Computed values

Al6 Co1 Rh2 Ru3(001) surface (space group Immm), slab thickness = 6.3 Å
functional: N12
E_vac − E_F: 4.52 eV

Ba1 In1 Pt1 Zn1(112̄0) surface (space group R3m), slab thickness = 4.5 Å
functional: hybrid DFT (HSE06)
E_vac − E_F: 2.77 eV

Co2 Sn1 Zr2(110) surface (space group Cmmm), slab thickness = 11.2 Å
functional: DFT-PBEsol
E_vac − E_F: 3.69 eV

Ca1 Sc1 Se2(112̄0) surface (space group R3̄m), slab thickness = 7.9 Å
functional: mBEEF
E_vac − E_F: 2.74 eV

C4 Mo1 Si2 Ta1(112̄0) surface (space group P3m1), slab thickness = 7.8 Å
functional: rev-vdW-DF2
E_vac − E_F: 4.74 eV

Ir3 Sc4(0001) surface (space group R3̄m), slab thickness = 21.9 Å
functional: r²SCAN+SOC
E_vac − E_F: 2.88 eV

Sn2S3, Cl substituting for S (2-fold site) in a sheet, 1 in 18
functional: hybrid DFT (HSE06)
E_vac − E_F: 4.36 eV

Cu5 Ni1 Pt2(112̄0) surface (space group R3m), slab thickness = 3.9 Å
functional: DFT (r2SCAN)
E_vac − E_F: 4.62 eV